Simulation summary

sX-LDA run on NaGeSb in P63mc (remark: doubtful: the gap is so narrow that the bands may be crossed or inverted) finished: theoretical smallest direct gap = 0.517 eV
PET-OMAD-S (machine-learned potential) run on W3MoN4 in Fmm2 finished: transverse speed of sound in a polycrystal = 2.809 km/s, elastic Debye temperature = 435.9 K
HSE06 run on Sr2Bi2O2Se3 in C2/m, at 2 GPa finished: longest distance from Sr to its first shell of neighbours = 2.475 Å, change in volume = -4.309 %
r²SCAN+rVV10 run on Zr2Nb2Ge3 in C2/m finished: volume = 18.3 Å³ per atom
MGGAC run on HoFe3B2 in P6/mmm finished: spin polarisation near the Fermi level = -74.70 %, largest spin moment on one atom = 3.487 μB
HISS run on Fe5Ru4Si3 in Imm2, at the lattice parameters of Fe5Co4Si3 finished: density of states within about 0.4 eV of the Fermi level = 0.121 states/eV per atom, spin polarisation near the Fermi level = 36.95 %, largest spin moment on one atom = 3.358 μB
r²SCAN run on Ca2Si3O8 in C2/m, (001)-plane biaxial strain: -1% finished: median energy of the optical transitions = 13.29 eV, energy relative to the unstrained cell = 1.867 meV/atom, mean in-plane stress, positive in tension = -2.590 GPa
HSE06+D3 run on FeNb2S6 in Cm, +0.8% uniaxial strain parallel to [010] (remark: doubtful) finished: mean electron effective mass = 0.82 electron masses